Computed values

When HfPt2Se4TeS (#1) is calculated with LDA (remark: doubtful: it includes the strain energy of another functional's geometry), the formation enthalpy is -0.66 eV per atom.
We ran rVV10 on CuGeO3 (#12) (remark: not the ground state) and found that its formation enthalpy is -1.25 eV per atom.
We ran PET-OMat-S (machine-learned potential) on Ta2MoCrN4 (#187) and found that its formation enthalpy is -0.69 eV per atom.
When Mg2Zn8Se2Te5S3 (#6) is calculated with PBEsol+D3(BJ) (remark: doubtful: it includes the strain energy of another functional's geometry), the formation enthalpy is -0.52 eV per atom.
When GdO2 (C2/m) is calculated with GGA-PBEsol, the formation enthalpy is -2.99 eV per atom.
We ran vdW-DF3-opt2 on InGa4Bi (#191) (remark: doubtful: it includes the strain energy of another functional's geometry) and found that its formation enthalpy is 0.07 eV per atom.
We ran r2SCAN+rVV10 on ZrSnSe4 (#12) (remark: doubtful: it includes the strain energy of another functional's geometry) and found that its formation enthalpy is -0.95 eV per atom.
When ErSeO3Cl (#62) is calculated with GGA-PBEsol, the formation enthalpy is -1.99 eV per atom.
When SnC2N4 (#224) is calculated with GGA-PBEsol, the formation enthalpy is 0.35 eV per atom.
When alpha-Li2O is calculated with r²SCAN, the formation enthalpy is -1.98 eV per atom. Experimentally, it has a formation enthalpy of -142.4 kcal/mol (fluorite type, 298 K).
We ran r²SCAN on Zr4ZnSb (#124) and found that its formation enthalpy is -0.42 eV per atom.
We ran vdW-DF2 on Ga4SbP3 (P63mc) and found that its formation enthalpy is -0.29 eV per atom.
We ran GGA-PBEsol on CsScMnBr6 (#149) and found that its formation enthalpy is -1.57 eV per atom.
When Fr2RbSb (#194) is calculated with GGA-PBEsol, the formation enthalpy is -0.35 eV per atom.
When PbZrO3 (#55) is calculated with r2SCAN+rVV10, the formation enthalpy is -2.77 eV per atom.
We ran HSE06 on Ti4CuNiAl6 (#164) (remark: doubtful) and found that its formation enthalpy is -0.49 eV per atom.
When SnGe3Se3Te (#8) is calculated with rSCAN (remark: doubtful: it includes the strain energy of another functional's geometry), the formation enthalpy is -0.19 eV per atom.
When HfZrTi2Fe4Ir4Ga4 (#121) is calculated with PET-OMat-S (machine-learned potential), the formation enthalpy is -0.58 eV per atom.
We ran HSE06 on CoPt3Cu8Al2 (#6) (remark: doubtful) and found that its formation enthalpy is -0.19 eV per atom.
We ran MACE-MPA-0 (machine-learned potential) on IrRuRh4Ni2Al8 (#44) and found that its formation enthalpy is -0.92 eV per atom.
When Ti5As2S (#55) is calculated with PET-MAD-S 1.6 (machine-learned potential), the formation enthalpy is -1.12 eV per atom.
When Pb3Sn2SeTe4 (#139) is calculated with BEEF-vdW (remark: doubtful: it includes the strain energy of another functional's geometry), the formation enthalpy is -0.38 eV per atom.
We ran HSE06 on an isolated sheet of Ni5SnSe2 (#139) (1-layer slab) (remark: doubtful: it includes the strain energy of another functional's geometry) and found that its formation enthalpy is -0.29 eV per atom.
When AgGaS2 (#33) is calculated with LAK (remark: doubtful: it includes the strain energy of another functional's geometry), the formation enthalpy is -0.75 eV per atom. Measurements on AgGaS2 (I-42d) find a formation enthalpy of -302.8 kJ/mol, or -0.7846 eV/atom (298 K, EMF).
We ran GGA-PBEsol on Hf2TaNb3W2Si4 (Pm) and found that its formation enthalpy is -0.55 eV per atom.
We ran optB86b-vdW on Th2Al2C3 (#58) (remark: doubtful: it includes the strain energy of another functional's geometry) and found that its formation enthalpy is -0.45 eV per atom.
When an isolated sheet of InSiS3 (#162) (1-layer slab) is calculated with rev-vdW-DF2, the formation enthalpy is -0.63 eV per atom.
When ScRhPtIn (#119) is calculated with mBEEF (remark: doubtful: it includes the strain energy of another functional's geometry), the formation enthalpy is -0.98 eV per atom.
When Ca3Mg4La (P4/mmm) is calculated with HSE06 (remark: doubtful: it includes the strain energy of another functional's geometry), the formation enthalpy is -0.09 eV per atom.
When Nb2Co3Ag (#40) is calculated with GGA-PBEsol, the formation enthalpy is 0.10 eV per atom.
When ZrCuGa (#216) is calculated with r²SCAN, the formation enthalpy is -0.45 eV per atom.
We ran rVV10 on Mo4ReS9Te (#8) and found that its formation enthalpy is -0.76 eV per atom.